compound; space group; functional; remark; result
tetragonal Au2PtMg3; P4/mmm; DFT-LDA; -; lowest q = 0 optical phonon frequency ν_opt (minus sign if imaginary) 68.55 cm^-1
tetragonal BiIn2Se; P4/mmm; GGA-PBEsol; -; lowest q = 0 optical phonon frequency ν_opt (minus sign if imaginary) -28.91 cm^-1
hexagonal Ni5Pd; P-62m; GGA-PBEsol; -; lowest q = 0 optical phonon frequency ν_opt (minus sign if imaginary) 131.3 cm^-1
tetragonal AlMo4Ti5; P4/mmm; PET-OMAD-S (machine-learned potential); -; lowest q = 0 optical phonon frequency ν_opt (minus sign if imaginary) 39.05 cm^-1
monoclinic Bi4Sc2Ba3; C2/m; PET-MAD-S 1.6+D3(BJ) (machine-learned potential); -; lowest q = 0 optical phonon frequency ν_opt (minus sign if imaginary) 46.05 cm^-1
cubic Mg6Cr; Fm-3m; PET-OMat-S (machine-learned potential); not the ground state; lowest q = 0 optical phonon frequency ν_opt (minus sign if imaginary) -47.92 cm^-1
tetragonal CdPb4Se2Te3; I4mm; PET-OMat-S (machine-learned potential); -; lowest q = 0 optical phonon frequency ν_opt (minus sign if imaginary) -38.50 cm^-1
tetragonal MnTi; P4/nmm; GGA-PBEsol; -; lowest q = 0 optical phonon frequency ν_opt (minus sign if imaginary) 150.0 cm^-1
tetragonal Zn2Rh4HfLi; P4/mmm; PET-MAD-S 1.6 (machine-learned potential); -; lowest q = 0 optical phonon frequency ν_opt (minus sign if imaginary) 86.11 cm^-1
orthorhombic AlWSe4; Cmmm; GGA-PBEsol; -; lowest q = 0 optical phonon frequency ν_opt (minus sign if imaginary) -97.16 cm^-1
monoclinic AuCo3Hf4; Pm; SevenNet-l3i5 (machine-learned potential); -; lowest q = 0 optical phonon frequency ν_opt (minus sign if imaginary) 47.19 cm^-1
rhombohedral Nb2Mg2SrO8; R3m; SevenNet-l3i5 (machine-learned potential); -; lowest q = 0 optical phonon frequency ν_opt (minus sign if imaginary) -103.8 cm^-1
orthorhombic CuMoTi6; Pmmm; MACE-MPA-0 (machine-learned potential); -; lowest q = 0 optical phonon frequency ν_opt (minus sign if imaginary) 104.2 cm^-1
tetragonal Al2MnV; P4/mmm; GGA-PBEsol; -; lowest q = 0 optical phonon frequency ν_opt (minus sign if imaginary) 180.9 cm^-1
monoclinic Ca2GeS3; C2/c; DFT-LDA; -; "lowest q = 0 optical phonon frequency ν_opt (minus sign if imaginary) 16.16 cm^-1; average high-frequency dielectric constant 8.164; n_avg (long-wavelength limit, mean over directions) 2.857"
tetragonal V5Ta4; I4/mmm; PET-OMAD-S (machine-learned potential); -; lowest q = 0 optical phonon frequency ν_opt (minus sign if imaginary) 84.13 cm^-1